Crystal  System  Method  Remark  Result
gaseous Co(CO)(NO)(NMe3)  name: carbonyl(nitrosyl)(trimethylamine)cobalt  ωB97M-V//ωB97X-D3(BJ)  spin-contaminated  Co 3d share of the orbital emptied by vertical ionization 89 %; Co 4s share of the orbital emptied by vertical ionization 7 %; root-mean-square radius of the orbital emptied by vertical ionization 0.9 Å
gaseous Co(CO)(NO)(N2)  name: carbonyl(dinitrogen)(nitrosyl)cobalt  ωB97M-V//ωB97X-D3(BJ)  spin-contaminated  Co 3d share of the orbital emptied by vertical ionization 75 %; N 2p share of the orbital emptied by vertical ionization 12 %; O 2p share of the orbital emptied by vertical ionization 6 %; Co 4s share of the orbital emptied by vertical ionization 4 %; root-mean-square radius of the orbital emptied by vertical ionization 1.2 Å